formula  symmetry  case  functional  remark  result
baddeleyite-type hafnium oxide  -  Ti_{Hf}-F_{i} associate, lowest formation energy configuration for each q  HSE06  the pair may not be bound; the supercell may bias an open shell's anisotropy; it may have changed its form; not checked against measurements  change in formation energy at +2% biaxial strain in the (001) plane (charge -3, Fermi level at the valence band top) -271 meV
4H-SiC  P63mc  P on Si's site next to interstitial H, in its lowest form at each charge  HSE06  the pair may not be bound; it may have changed its form; not checked against measurements  change in formation energy at +2% biaxial strain in the (001) plane (charge +2, Fermi level at the valence band top) 175 meV
monoclinic HZO  Pc, monoclinic  F_{O} center, alloy with ordered site occupancies, energetically preferred defect structure taken separately for each charge  HSE06  it may have changed its form; not checked against measurements  change in formation energy at +2% biaxial strain in the (001) plane (charge -1, Fermi level at the valence band top) -91 meV
hexagonal lanthanum oxide  P-3m1, trigonal  Al_{La}-v_{O} associate, lowest formation energy configuration for each q  HSE06  it may have changed its form; not checked against measurements  change in formation energy at +2% biaxial strain in the (001) plane (charge +2, Fermi level at the valence band top) 424 meV
beta-silicon nitride  P63/m, hexagonal  O_{N}-Si_{N} associate, lowest formation energy configuration for each q  HSE06  the supercell may bias an open shell's anisotropy; a charge isn't stable at this strain; not checked against measurements  change in formation energy at +2% biaxial strain in the (001) plane (charge -1, Fermi level at the valence band top) -371 meV